Computed values

Ti3Pt3Ge2Si in Imm2, No. 44, -1.6% biaxial strain in the (001) plane; WC; calculated minimum vertical band gap 1.039 eV
Sr2ZrTaO6 in Fm-3m, No. 225, -1% uniaxial strain along [110]; r2SCAN+SOC; DOS near EF (about ±0.2 eV) 0.196 states/eV per atom
CSi5 in R32, No. 155; PBEsol; bulk modulus 111 GPa
Ba4Zn2PNAs2 in Pm, No. 6; GW (G0W0 from HSE06) (remark: doubtful: the step to a band edge, which was taken from another method's bands, may not hold here); calculated electronic band gap 1.32 eV
CdGeGa2O5 in P3m1, No. 156; r2SCAN+rVV10; atomic volume 11.6 Å3/atom
ordered Mg0.4Zn0.6S0.8Se0.2 in I-4m2, No. 119; PBEsol; elastic tensor component C33 90.85 GPa; elastic tensor component C44 26.01 GPa; Voigt-Reuss-Hill Poisson ratio ν_VRH 0.347; aggregate compressional wave velocity VP 5.237 km/s; polycrystalline shear wave velocity 2.537 km/s; Debye characteristic temperature from elastic data 307.1 K
V2Ta4C3N3 in P3m1, No. 156, on the lattice of V2W4C3N3; r2SCAN; mean nearest-neighbor separation 2.136 Å; ⟨dNN⟩ (Ta site, 6-fold coordination) 2.192 Å
uranium nitride chloride in P4/nmm, No. 129; PBEsol (remark: doubtful); DOS near EF (about ±0.2 eV) 1.786 states/eV per atom; electron spin polarization in an energy window around EF 98.74 %